Relaxed structures from a DFT study of W(NtBu)2(NMe2)2 adsorbed on bare Pd(111)

They can include metastable forms and reference structures, such as a clean host or a free molecule. Learned potentials proposed many of the starting structures, and made any amorphous part.

A slab (C12H30N4Pd100W), relaxed in r2SCAN+rVV10 with the first 50 atoms held:
147
Lattice="13.7546 0 0 -6.8773 11.9119 0 0 0 31" pbc="T T F"
Pd 0 1.589 5
Pd 2.751 1.589 5
Pd 5.502 1.589 5
Pd 8.253 1.589 5
Pd 11.004 1.589 5
Pd -1.375 3.971 5
Pd 1.376 3.971 5
Pd 4.127 3.971 5
Pd 6.878 3.971 5
Pd 9.629 3.971 5
Pd -2.751 6.354 5
Pd 0 6.354 5
Pd 2.751 6.354 5
Pd 5.502 6.354 5
Pd 8.253 6.354 5
Pd -4.126 8.736 5
Pd -1.375 8.736 5
Pd 1.376 8.736 5
Pd 4.127 8.736 5
Pd 6.878 8.736 5
Pd -5.502 11.118 5
Pd -2.751 11.118 5
Pd 0 11.118 5
Pd 2.751 11.118 5
Pd 5.502 11.118 5
Pd 1.376 0.795 7.246
Pd 4.127 0.795 7.246
Pd 6.878 0.795 7.246
Pd 9.629 0.795 7.246
Pd 12.38 0.795 7.246
Pd 0 3.177 7.246
Pd 2.751 3.177 7.246
Pd 5.502 3.177 7.246
Pd 8.253 3.177 7.246
Pd 11.004 3.177 7.246
Pd -1.375 5.559 7.246
Pd 1.376 5.559 7.246
Pd 4.127 5.559 7.246
Pd 6.878 5.559 7.246
Pd 9.629 5.559 7.246
Pd -2.751 7.942 7.246
Pd 0 7.942 7.246
Pd 2.751 7.942 7.246
Pd 5.502 7.942 7.246
Pd 8.253 7.942 7.246
Pd -4.126 10.324 7.246
Pd -1.375 10.324 7.246
Pd 1.376 10.324 7.246
Pd 4.127 10.324 7.246
Pd 6.878 10.324 7.246
Pd -1.362 2.396 9.49
Pd 1.397 2.37 9.457
Pd 4.144 2.375 9.474
Pd 6.892 2.373 9.466
Pd 9.648 2.409 9.515
Pd -0.006 4.745 9.507
Pd 8.3 4.738 9.517
Pd 2.768 4.761 9.462
Pd 5.526 4.757 9.469
Pd -4.094 7.121 9.487
Pd -1.377 7.12 9.503
Pd 1.377 7.128 9.477
Pd 4.138 7.137 9.474
Pd 6.896 7.13 9.465
Pd -2.735 9.524 9.458
Pd 0.023 9.516 9.461
Pd 2.765 9.516 9.475
Pd 5.505 9.514 9.47
Pd 8.257 9.514 9.457
Pd -4.113 11.899 9.474
Pd -1.356 11.901 9.475
Pd 1.398 11.91 9.467
Pd 4.138 11.91 9.464
Pd 6.884 11.895 9.455
Pd -2.727 4.758 9.662
Pd 0.061 1.518 11.681
Pd 8.267 1.533 11.706
Pd 11.023 1.525 11.702
Pd 2.794 1.558 11.735
Pd 5.522 1.561 11.73
Pd 1.454 3.943 11.694
Pd 4.159 3.951 11.728
Pd 6.869 3.95 11.725
Pd 0.053 6.339 11.747
Pd 2.785 6.335 11.736
Pd 5.513 6.338 11.734
Pd 8.234 6.341 11.703
Pd -1.323 8.749 11.691
Pd 1.416 8.709 11.739
Pd 4.152 8.707 11.745
Pd 6.886 8.718 11.726
Pd -4.127 8.761 11.679
Pd -5.476 11.092 11.723
Pd -2.719 11.107 11.734
Pd 0.035 11.087 11.727
Pd 2.784 11.072 11.732
Pd 5.527 11.076 11.725
Pd -1.311 3.908 11.913
Pd -2.742 6.379 11.907
Pd 9.615 3.932 12.015
H 7.701 1.965 13.652
H 11.578 1.752 14.038
H 1.111 3.361 13.982
N -1 3.515 13.969
H 7.03 4.357 13.963
H 8.71 6.73 14.014
N -2.929 6.862 13.954
H -2.01 8.769 13.956
H -0.415 1.481 14.078
H -4.394 8.389 14.057
N 9.647 3.927 14.229
H 0.484 5.006 14.242
H -0.895 7.404 14.217
W -2.548 4.851 14.314
C -1.23 2.136 14.428
C -4.237 7.354 14.407
C -1.896 7.783 14.441
H 9.171 1.323 14.465
C 0.311 3.95 14.464
C 8.27 1.924 14.603
C 7.35 4.218 15.01
C 8.598 3.339 15.076
H 7.619 1.423 15.324
H 7.54 5.205 15.437
H 12.503 2.112 15.526
H 0.364 3.788 15.548
H 9.479 7.348 15.506
H -2.005 7.916 15.525
H 6.527 3.749 15.553
N -2.134 5.111 16.009
C 9.085 3.248 16.522
H 9.961 2.601 16.589
H -0.418 7.054 16.778
H 9.351 4.233 16.9
H 0.418 5.503 16.896
H 8.293 2.832 17.145
C -0.357 6.124 17.342
C -1.71 5.396 17.357
H -2.839 7.246 17.529
H -0.841 3.426 17.645
C -2.749 6.29 18.047
C -1.559 4.083 18.138
H 10.025 5.815 18.066
H 11.243 3.561 18.215
H -0.058 6.362 18.366
H -1.197 4.294 19.146
H -2.443 6.487 19.076

A slab (C12H30N4Pd100W), relaxed in r2SCAN+rVV10 with the first 50 atoms held:
147
Lattice="13.7546 0 0 -6.8773 11.9119 0 0 0 31" pbc="T T F"
Pd 0 1.589 5
Pd 2.751 1.589 5
Pd 5.502 1.589 5
Pd 8.253 1.589 5
Pd 11.004 1.589 5
Pd -1.375 3.971 5
Pd 1.376 3.971 5
Pd 4.127 3.971 5
Pd 6.878 3.971 5
Pd 9.629 3.971 5
Pd -2.751 6.354 5
Pd 0 6.354 5
Pd 2.751 6.354 5
Pd 5.502 6.354 5
Pd 8.253 6.354 5
Pd -4.126 8.736 5
Pd -1.375 8.736 5
Pd 1.376 8.736 5
Pd 4.127 8.736 5
Pd 6.878 8.736 5
Pd -5.502 11.118 5
Pd -2.751 11.118 5
Pd 0 11.118 5
Pd 2.751 11.118 5
Pd 5.502 11.118 5
Pd 1.376 0.795 7.246
Pd 4.127 0.795 7.246
Pd 6.878 0.795 7.246
Pd 9.629 0.795 7.246
Pd 12.38 0.795 7.246
Pd 0 3.177 7.246
Pd 2.751 3.177 7.246
Pd 5.502 3.177 7.246
Pd 8.253 3.177 7.246
Pd 11.004 3.177 7.246
Pd -1.375 5.559 7.246
Pd 1.376 5.559 7.246
Pd 4.127 5.559 7.246
Pd 6.878 5.559 7.246
Pd 9.629 5.559 7.246
Pd -2.751 7.942 7.246
Pd 0 7.942 7.246
Pd 2.751 7.942 7.246
Pd 5.502 7.942 7.246
Pd 8.253 7.942 7.246
Pd -4.126 10.324 7.246
Pd -1.375 10.324 7.246
Pd 1.376 10.324 7.246
Pd 4.127 10.324 7.246
Pd 6.878 10.324 7.246
Pd -1.356 2.377 9.465
Pd 1.393 2.359 9.458
Pd 4.142 2.369 9.472
Pd 6.898 2.375 9.476
Pd 9.655 2.382 9.473
Pd -2.724 4.785 9.526
Pd 0.028 4.766 9.492
Pd 2.778 4.755 9.459
Pd 5.528 4.756 9.472
Pd 8.277 4.757 9.474
Pd -4.086 7.132 9.484
Pd 4.145 7.138 9.469
Pd 6.901 7.142 9.467
Pd -5.482 9.516 9.464
Pd -2.712 9.511 9.486
Pd 0.012 9.512 9.491
Pd 2.738 9.501 9.514
Pd 5.508 9.518 9.473
Pd -6.866 11.891 9.472
Pd -4.108 11.889 9.474
Pd -1.363 11.906 9.465
Pd 1.395 11.907 9.463
Pd 4.14 11.897 9.471
Pd -1.33 7.123 9.554
Pd 1.383 7.14 9.553
Pd 0.039 1.535 11.724
Pd 2.803 1.541 11.728
Pd 5.545 1.575 11.736
Pd 8.296 1.579 11.729
Pd 11.039 1.556 11.732
Pd -1.335 3.898 11.721
Pd 1.461 3.872 11.69
Pd 4.197 3.935 11.723
Pd 6.928 3.95 11.74
Pd 9.667 3.948 11.735
Pd 2.845 6.318 11.719
Pd 5.56 6.333 11.726
Pd 8.279 6.337 11.717
Pd 4.165 8.717 11.732
Pd 6.904 8.722 11.727
Pd -4.11 8.754 11.692
Pd -5.475 11.098 11.736
Pd -2.723 11.11 11.748
Pd 0.011 11.132 11.686
Pd 2.795 11.109 11.723
Pd 5.533 11.089 11.743
Pd -1.351 8.73 11.835
Pd 0.116 6.209 11.913
Pd -2.71 6.374 11.857
Pd 1.366 8.735 11.86
H 2.434 4.543 13.659
H 0.041 3.411 13.788
N -2.693 6.768 13.913
H -3.597 8.694 13.917
N 1.012 8.93 13.918
H -0.216 10.668 13.902
H 9.011 7.317 14.024
H 1.546 10.985 14.033
W -0.704 7.614 14.139
H -2.269 4.722 14.185
N 0.214 6.048 14.162
H 2.57 7.547 14.226
C -3.756 7.689 14.335
C 0.731 10.31 14.334
H 9.785 5.162 14.427
H 3.045 9.245 14.409
C -2.933 5.483 14.589
C 2.248 8.515 14.601
C 2.295 4.837 14.714
C 0.099 3.681 14.854
H 2.876 5.74 14.894
C 0.811 5.025 15.035
H -0.91 3.699 15.264
H 2.704 4.035 15.332
H 0.663 2.897 15.363
H -3.749 7.777 15.429
H 0.634 10.349 15.427
H -2.759 5.59 15.67
H 2.075 8.454 15.685
N -1.04 8.183 15.774
H -3.038 9.888 16.328
H -1.508 10.768 16.34
C 0.679 5.464 16.495
H 1.214 6.399 16.665
H -0.369 5.612 16.756
C -2.116 10.048 16.888
H 1.1 4.695 17.146
C -1.357 8.726 17.071
H -3.171 7.544 17.351
H 0.581 9.686 17.36
C -2.227 7.735 17.859
C -0.067 8.97 17.866
H -2.369 10.475 17.861
H -1.707 6.786 17.995
H 0.484 8.039 18.003
H -2.449 8.148 18.845
H -0.314 9.372 18.851

A slab (C12H30N4Pd100W), relaxed in r2SCAN+rVV10 with the first 50 atoms held:
147
Lattice="13.7546 0 0 -6.8773 11.9119 0 0 0 31" pbc="T T F"
Pd 0 1.589 5
Pd 2.751 1.589 5
Pd 5.502 1.589 5
Pd 8.253 1.589 5
Pd 11.004 1.589 5
Pd -1.375 3.971 5
Pd 1.376 3.971 5
Pd 4.127 3.971 5
Pd 6.878 3.971 5
Pd 9.629 3.971 5
Pd -2.751 6.354 5
Pd 0 6.354 5
Pd 2.751 6.354 5
Pd 5.502 6.354 5
Pd 8.253 6.354 5
Pd -4.126 8.736 5
Pd -1.375 8.736 5
Pd 1.376 8.736 5
Pd 4.127 8.736 5
Pd 6.878 8.736 5
Pd -5.502 11.118 5
Pd -2.751 11.118 5
Pd 0 11.118 5
Pd 2.751 11.118 5
Pd 5.502 11.118 5
Pd 1.376 0.795 7.246
Pd 4.127 0.795 7.246
Pd 6.878 0.795 7.246
Pd 9.629 0.795 7.246
Pd 12.38 0.795 7.246
Pd 0 3.177 7.246
Pd 2.751 3.177 7.246
Pd 5.502 3.177 7.246
Pd 8.253 3.177 7.246
Pd 11.004 3.177 7.246
Pd -1.375 5.559 7.246
Pd 1.376 5.559 7.246
Pd 4.127 5.559 7.246
Pd 6.878 5.559 7.246
Pd 9.629 5.559 7.246
Pd -2.751 7.942 7.246
Pd 0 7.942 7.246
Pd 2.751 7.942 7.246
Pd 5.502 7.942 7.246
Pd 8.253 7.942 7.246
Pd -4.126 10.324 7.246
Pd -1.375 10.324 7.246
Pd 1.376 10.324 7.246
Pd 4.127 10.324 7.246
Pd 6.878 10.324 7.246
Pd -1.354 2.379 9.454
Pd 1.394 2.375 9.474
Pd 4.141 2.373 9.476
Pd 6.891 2.385 9.472
Pd 9.645 2.406 9.483
Pd 0.021 4.758 9.461
Pd 2.771 4.761 9.472
Pd 5.527 4.75 9.471
Pd -1.395 7.117 9.515
Pd 1.38 7.139 9.47
Pd 4.14 7.142 9.463
Pd 6.917 7.123 9.484
Pd -5.481 9.522 9.458
Pd -2.735 9.524 9.462
Pd 0.009 9.514 9.464
Pd 2.758 9.518 9.472
Pd 5.509 9.517 9.461
Pd -6.868 11.9 9.47
Pd -4.11 11.907 9.473
Pd -1.356 11.906 9.474
Pd 1.393 11.904 9.46
Pd 4.135 11.899 9.458
Pd -2.748 4.773 9.562
Pd 8.293 4.769 9.606
Pd -4.108 7.118 9.562
Pd 8.265 1.533 11.692
Pd 11.056 1.521 11.676
Pd 0.045 1.562 11.723
Pd 2.781 1.571 11.743
Pd 5.52 1.565 11.739
Pd -1.298 3.944 11.695
Pd 1.425 3.946 11.733
Pd 4.146 3.945 11.735
Pd 0.062 6.331 11.725
Pd 2.776 6.336 11.728
Pd 5.478 6.34 11.693
Pd -1.336 8.746 11.701
Pd 1.412 8.72 11.733
Pd 4.139 8.723 11.737
Pd -4.092 8.757 11.705
Pd 6.87 8.757 11.681
Pd -5.473 11.115 11.725
Pd -2.723 11.12 11.733
Pd 0.033 11.102 11.724
Pd 2.779 11.086 11.735
Pd 5.529 11.097 11.727
Pd 6.866 3.929 11.768
Pd 9.654 3.894 11.909
Pd 8.215 6.359 11.916
Pd -2.697 6.352 12
H -0.788 8.389 13.64
H 9.046 1.516 13.976
H 11.422 1.964 14.043
N 9.909 3.446 13.956
H -1.732 3.643 13.986
H -0.112 6.011 13.986
N 7.907 6.75 13.972
H 5.793 6.853 13.985
H -4.708 8.537 14.043
H 7.28 8.771 14.071
N -2.736 6.404 14.219
H 7.898 2.846 14.26
H 6.46 5.225 14.251
W 9.482 5.446 14.315
C 11.239 2.995 14.391
C 8.106 8.134 14.428
H -2.302 9.016 14.388
C 8.913 2.496 14.464
C 6.607 6.285 14.469
C -1.393 8.438 14.569
C -0.443 6.166 15.027
C -1.705 7.027 15.064
H -0.777 8.97 15.298
H 9.048 2.368 15.545
H 11.292 3.009 15.489
H -0.622 5.186 15.475
H 8.119 8.162 15.527
H 6.551 6.451 15.553
H 0.368 6.66 15.566
N 9.081 5.183 16.013
C -2.209 7.14 16.503
H -3.095 7.776 16.547
H 7.455 3.167 16.824
H 6.553 4.684 16.881
H -2.465 6.16 16.898
H -1.429 7.581 17.126
C 7.347 4.11 17.357
C 8.667 4.897 17.364
H 9.884 3.104 17.551
H 7.703 6.824 17.635
C 9.744 4.056 18.066
H 10.7 4.578 18.091
C 8.459 6.211 18.128
H 9.385 6.782 18.186
H 7.046 3.892 18.383
H 9.439 3.848 19.093
H 8.119 5.998 19.143

A slab (C12H30N4Pd100W), relaxed in r2SCAN+rVV10 with the first 50 atoms held:
147
Lattice="13.7546 0 0 -6.8773 11.9119 0 0 0 31" pbc="T T F"
Pd 0 1.589 5
Pd 2.751 1.589 5
Pd 5.502 1.589 5
Pd 8.253 1.589 5
Pd 11.004 1.589 5
Pd -1.375 3.971 5
Pd 1.376 3.971 5
Pd 4.127 3.971 5
Pd 6.878 3.971 5
Pd 9.629 3.971 5
Pd -2.751 6.354 5
Pd 0 6.354 5
Pd 2.751 6.354 5
Pd 5.502 6.354 5
Pd 8.253 6.354 5
Pd -4.126 8.736 5
Pd -1.375 8.736 5
Pd 1.376 8.736 5
Pd 4.127 8.736 5
Pd 6.878 8.736 5
Pd -5.502 11.118 5
Pd -2.751 11.118 5
Pd 0 11.118 5
Pd 2.751 11.118 5
Pd 5.502 11.118 5
Pd 1.376 0.795 7.246
Pd 4.127 0.795 7.246
Pd 6.878 0.795 7.246
Pd 9.629 0.795 7.246
Pd 12.38 0.795 7.246
Pd 0 3.177 7.246
Pd 2.751 3.177 7.246
Pd 5.502 3.177 7.246
Pd 8.253 3.177 7.246
Pd 11.004 3.177 7.246
Pd -1.375 5.559 7.246
Pd 1.376 5.559 7.246
Pd 4.127 5.559 7.246
Pd 6.878 5.559 7.246
Pd 9.629 5.559 7.246
Pd -2.751 7.942 7.246
Pd 0 7.942 7.246
Pd 2.751 7.942 7.246
Pd 5.502 7.942 7.246
Pd 8.253 7.942 7.246
Pd -4.126 10.324 7.246
Pd -1.375 10.324 7.246
Pd 1.376 10.324 7.246
Pd 4.127 10.324 7.246
Pd 6.878 10.324 7.246
Pd 5.52 0.003 9.473
Pd -1.357 2.37 9.475
Pd 1.39 2.365 9.473
Pd 4.142 2.373 9.471
Pd 6.893 2.409 9.515
Pd 9.648 2.369 9.461
Pd 2.764 4.748 9.46
Pd -2.729 4.758 9.463
Pd 0.015 4.76 9.472
Pd 8.264 4.763 9.492
Pd -1.372 7.145 9.474
Pd 1.379 7.145 9.46
Pd 4.146 7.127 9.491
Pd 9.626 7.123 9.486
Pd -2.74 9.521 9.462
Pd 0.007 9.531 9.472
Pd 2.768 9.516 9.467
Pd 5.539 9.497 9.526
Pd 8.252 9.504 9.486
Pd -6.863 11.897 9.475
Pd -4.111 11.895 9.468
Pd 1.388 11.908 9.469
Pd 4.146 11.891 9.471
Pd 5.526 4.766 9.55
Pd 6.869 7.121 9.556
Pd 0.028 1.558 11.741
Pd 2.775 1.55 11.732
Pd 5.535 1.568 11.735
Pd 8.294 1.553 11.72
Pd 11.043 1.557 11.725
Pd -1.338 3.942 11.732
Pd 1.38 3.931 11.721
Pd 4.119 3.912 11.72
Pd 9.703 3.951 11.685
Pd -2.707 6.333 11.746
Pd 0 6.335 11.729
Pd 2.689 6.335 11.689
Pd -4.054 8.71 11.69
Pd -1.341 8.725 11.737
Pd 1.374 8.732 11.726
Pd 4.108 8.742 11.726
Pd -5.464 11.102 11.718
Pd -2.71 11.104 11.73
Pd 0.026 11.108 11.742
Pd 2.773 11.105 11.728
Pd 5.529 11.101 11.735
Pd 8.299 6.332 11.835
Pd 6.945 3.98 11.86
Pd 5.385 6.331 11.913
Pd 6.936 8.692 11.856
H 2.762 5.171 13.648
H 3.001 7.803 13.799
N 7.291 4.19 13.917
H 9.409 4.394 13.897
H -4.369 8.303 13.913
N 7.265 8.479 13.911
H 8.809 2.706 14.026
H -4.992 9.983 14.029
W 7.005 6.333 14.139
H 5.316 3.53 14.239
N 5.19 6.321 14.161
H 5.28 9.133 14.182
C 8.629 3.748 14.329
C -5.162 8.94 14.335
H 6.552 2.271 14.411
H 6.511 10.386 14.425
C 6.319 3.325 14.606
C 6.271 9.328 14.587
C 3.094 5.128 14.701
H 3.584 4.168 14.86
C 3.203 7.605 14.865
C 4.004 6.311 15.034
H 2.2 5.166 15.326
H 3.724 8.463 15.286
H 8.714 3.81 15.421
H 2.239 7.506 15.369
H -5.088 8.884 15.428
H 6.362 3.504 15.69
H 6.275 9.124 15.667
N 7.664 6.342 15.775
H 10.14 5.465 16.337
H -3.619 7.23 16.33
C 4.449 6.188 16.493
H 4.985 5.252 16.653
H 5.106 7.015 16.762
C 9.817 6.349 16.888
H 3.573 6.208 17.143
C 8.293 6.346 17.072
H 8.169 4.187 17.359
H 8.164 8.507 17.353
C 7.866 5.103 17.866
H -3.44 6.354 17.86
C 7.864 7.591 17.862
H 6.784 5.086 18.001
H 6.783 7.609 18
H 8.335 7.58 18.846
H 8.337 5.118 18.851

A slab (C12H30N4Pd100W), relaxed in rev-vdW-DF2 with the first 50 atoms held:
147
Lattice="13.844 0 0 -6.922 11.9893 0 0 0 31.2015" pbc="T T F"
Pd 0 1.599 5.032
Pd 2.769 1.599 5.032
Pd 5.538 1.599 5.032
Pd 8.307 1.599 5.032
Pd 11.076 1.599 5.032
Pd -1.384 3.997 5.032
Pd 1.385 3.997 5.032
Pd 4.154 3.997 5.032
Pd 6.923 3.997 5.032
Pd 9.692 3.997 5.032
Pd -2.769 6.395 5.032
Pd 0 6.395 5.032
Pd 2.769 6.395 5.032
Pd 5.538 6.395 5.032
Pd 8.307 6.395 5.032
Pd -4.153 8.793 5.032
Pd -1.384 8.793 5.032
Pd 1.385 8.793 5.032
Pd 4.154 8.793 5.032
Pd 6.923 8.793 5.032
Pd -5.538 11.19 5.032
Pd -2.769 11.19 5.032
Pd 0 11.19 5.032
Pd 2.769 11.19 5.032
Pd 5.538 11.19 5.032
Pd 1.385 0.8 7.293
Pd 4.154 0.8 7.293
Pd 6.923 0.8 7.293
Pd 9.692 0.8 7.293
Pd 12.46 0.8 7.293
Pd 0 3.198 7.293
Pd 2.769 3.198 7.293
Pd 5.538 3.198 7.293
Pd 8.307 3.198 7.293
Pd 11.075 3.198 7.293
Pd -1.384 5.595 7.293
Pd 1.385 5.595 7.293
Pd 4.154 5.595 7.293
Pd 6.923 5.595 7.293
Pd 9.692 5.595 7.293
Pd -2.769 7.994 7.293
Pd 0 7.994 7.293
Pd 2.769 7.994 7.293
Pd 5.538 7.994 7.293
Pd 8.307 7.994 7.293
Pd -4.153 10.391 7.293
Pd -1.384 10.391 7.293
Pd 1.385 10.391 7.293
Pd 4.154 10.391 7.293
Pd 6.923 10.391 7.293
Pd 11.084 0 9.524
Pd 1.402 2.388 9.516
Pd 4.166 2.393 9.533
Pd 6.932 2.391 9.524
Pd 2.782 4.795 9.521
Pd 5.558 4.791 9.529
Pd -4.122 7.169 9.549
Pd 1.382 7.178 9.538
Pd 4.161 7.186 9.535
Pd 6.938 7.18 9.525
Pd -2.756 9.588 9.516
Pd 0.019 9.581 9.521
Pd 2.779 9.58 9.536
Pd 5.538 9.578 9.53
Pd 8.307 9.579 9.516
Pd -4.144 11.98 9.533
Pd -1.369 11.981 9.534
Pd 1.403 11.988 9.525
Pd 6.925 11.975 9.515
Pd -1.376 2.416 9.552
Pd 9.707 2.429 9.574
Pd -0.012 4.779 9.568
Pd 8.352 4.771 9.577
Pd -1.391 7.168 9.565
Pd -2.749 4.791 9.737
Pd 0.051 1.536 11.748
Pd -4.159 8.821 11.746
Pd 11.085 1.545 11.769
Pd 2.803 1.575 11.805
Pd 5.552 1.578 11.799
Pd 8.314 1.554 11.77
Pd 1.451 3.974 11.76
Pd 4.177 3.982 11.799
Pd 6.91 3.981 11.79
Pd 0.042 6.385 11.817
Pd 2.794 6.381 11.807
Pd 5.543 6.385 11.803
Pd 8.284 6.387 11.771
Pd -1.342 8.811 11.756
Pd 1.415 8.773 11.81
Pd 4.171 8.771 11.814
Pd 6.925 8.78 11.796
Pd -5.52 11.17 11.794
Pd -2.745 11.184 11.803
Pd 0.027 11.168 11.797
Pd 2.792 11.154 11.802
Pd 5.555 11.156 11.794
Pd -1.328 3.938 12.009
Pd -2.767 6.427 12.003
Pd 9.672 3.964 12.115
H 7.881 1.901 13.781
H 7.048 4.292 14.019
H 11.633 1.774 14.142
H 1.1 3.384 14.083
N -1.02 3.541 14.081
H 8.765 6.778 14.125
N -2.953 6.91 14.068
H -2.019 8.82 14.057
H -0.438 1.495 14.183
H -4.422 8.448 14.161
N 9.697 3.963 14.349
H -0.907 7.442 14.334
W -2.574 4.887 14.423
H 0.471 5.038 14.358
C 12.588 2.156 14.537
C -4.266 7.408 14.519
C 0.298 3.974 14.575
C -1.912 7.831 14.553
H 9.295 1.333 14.744
C 8.372 1.929 14.782
C 7.369 4.218 15.08
C 8.645 3.376 15.202
H 7.669 1.454 15.484
H 7.527 5.239 15.458
H 12.565 2.129 15.644
H 6.549 3.752 15.646
H 9.539 7.407 15.626
H -2.025 7.975 15.644
H 0.357 3.802 15.666
N -2.151 5.149 16.128
C 9.102 3.359 16.666
H 10.002 2.74 16.782
H -0.418 7.105 16.897
H 9.324 4.373 17.016
H 0.422 5.54 16.996
H 8.302 2.936 17.291
C -1.714 5.433 17.478
C -0.356 6.163 17.456
H -2.856 7.291 17.653
H -0.837 3.452 17.764
H 10.108 5.848 18.222
C -2.751 6.332 18.18
H 11.327 3.589 18.348
C -1.559 4.116 18.262
H -0.045 6.394 18.486
H -2.426 6.54 19.21
H -1.188 4.329 19.276

A slab (C12H30N4Pd100W), relaxed in vdW-DF2 with the first 50 atoms held:
147
Lattice="14.4602 0 0 -7.2301 12.5229 0 0 0 32.5903" pbc="T T F"
Pd 0 1.671 5.256
Pd 2.892 1.671 5.256
Pd 5.784 1.671 5.256
Pd 8.676 1.671 5.256
Pd 11.569 1.671 5.256
Pd -1.445 4.175 5.256
Pd 1.447 4.175 5.256
Pd 4.339 4.175 5.256
Pd 7.231 4.175 5.256
Pd 10.123 4.175 5.256
Pd -2.892 6.68 5.256
Pd 0 6.68 5.256
Pd 2.892 6.68 5.256
Pd 5.784 6.68 5.256
Pd 8.676 6.68 5.256
Pd -4.338 9.184 5.256
Pd -1.445 9.184 5.256
Pd 1.447 9.184 5.256
Pd 4.339 9.184 5.256
Pd 7.231 9.184 5.256
Pd -5.784 11.688 5.256
Pd -2.892 11.688 5.256
Pd 0 11.688 5.256
Pd 2.892 11.688 5.256
Pd 5.784 11.688 5.256
Pd 1.447 0.836 7.618
Pd 4.339 0.836 7.618
Pd 7.231 0.836 7.618
Pd 10.123 0.836 7.618
Pd 13.015 0.836 7.618
Pd 0 3.34 7.618
Pd 2.892 3.34 7.618
Pd 5.784 3.34 7.618
Pd 8.676 3.34 7.618
Pd 11.569 3.34 7.618
Pd -1.445 5.844 7.618
Pd 1.447 5.844 7.618
Pd 4.339 5.844 7.618
Pd 7.231 5.844 7.618
Pd 10.123 5.844 7.618
Pd -2.892 8.349 7.618
Pd 0 8.349 7.618
Pd 2.892 8.349 7.618
Pd 5.784 8.349 7.618
Pd 8.676 8.349 7.618
Pd -4.338 10.854 7.618
Pd -1.445 10.854 7.618
Pd 1.447 10.854 7.618
Pd 4.339 10.854 7.618
Pd 7.231 10.854 7.618
Pd 1.466 2.491 9.929
Pd 7.243 2.493 9.948
Pd 2.91 5.006 9.939
Pd 7.245 7.499 9.941
Pd -2.878 10.014 9.931
Pd 0.019 10.007 9.942
Pd 8.678 10.001 9.936
Pd 1.467 12.515 9.95
Pd 4.348 12.521 9.941
Pd 7.232 12.506 9.933
Pd -1.441 2.536 9.983
Pd 4.355 2.498 9.958
Pd 10.139 2.53 9.967
Pd -0.014 4.988 9.999
Pd 5.804 5.005 9.95
Pd 8.72 4.983 9.964
Pd -4.295 7.477 9.977
Pd -1.457 7.485 10
Pd 1.441 7.494 9.956
Pd 4.346 7.506 9.957
Pd 2.903 10.003 9.958
Pd 5.786 10.004 9.953
Pd -4.328 12.51 9.954
Pd -1.428 12.514 9.958
Pd -2.846 5.021 10.207
Pd 0.052 1.606 12.254
Pd 2.931 1.64 12.325
Pd 5.807 1.641 12.335
Pd 8.688 1.625 12.308
Pd 11.575 1.609 12.28
Pd 1.516 4.144 12.261
Pd 7.231 4.145 12.309
Pd 4.373 4.154 12.329
Pd 0.044 6.668 12.336
Pd 2.922 6.66 12.33
Pd 5.794 6.661 12.329
Pd 8.656 6.654 12.272
Pd -4.334 9.197 12.256
Pd -1.405 9.192 12.27
Pd 1.478 9.159 12.334
Pd 4.359 9.157 12.341
Pd 7.239 9.161 12.32
Pd 2.917 11.647 12.33
Pd -5.763 11.659 12.317
Pd -2.864 11.673 12.325
Pd 0.033 11.666 12.331
Pd 5.804 11.651 12.32
Pd 10.104 4.122 12.477
Pd -1.414 4.117 12.639
Pd -2.903 6.67 12.654
H 8.994 1.921 14.726
H 1.021 3.597 14.762
N -1.109 3.752 14.841
H 7.663 4.165 14.751
H -2.264 9.071 14.793
H -0.512 1.701 14.852
H 12.191 1.958 14.895
H 9.212 6.932 14.884
N -3.119 7.114 14.853
H -4.649 8.604 14.861
H 0.419 5.236 15.067
H -1.095 7.774 15.094
C -1.313 2.328 15.261
C 0.255 4.181 15.286
C 9.984 7.599 15.262
C -2.106 8.118 15.31
W -2.646 5.114 15.388
N 10.274 4.191 15.469
C 9.142 2.034 15.807
C 7.842 4.221 15.831
H 10.076 1.534 16.076
H 7.851 5.274 16.122
C 9.179 3.531 16.204
H 8.316 1.53 16.316
H 7.01 3.724 16.338
H -1.289 2.257 16.357
H 0.36 4.014 16.365
H 9.921 7.645 16.359
H -2.209 8.279 16.391
N -2.037 5.47 17.029
C 9.412 3.651 17.731
H 0.497 5.981 17.858
H -0.428 7.489 17.882
H 10.352 3.176 18.016
H 9.442 4.698 18.035
H 8.598 3.158 18.267
C -1.611 5.717 18.402
C -0.286 6.53 18.383
H -0.613 3.778 18.603
H -2.892 7.478 18.639
C -1.378 4.36 19.121
C -2.707 6.529 19.146
H 12.163 3.774 19.152
H 10.817 5.971 19.186
H 0.052 6.721 19.405
H -1.042 4.533 20.147
H -2.386 6.742 20.168
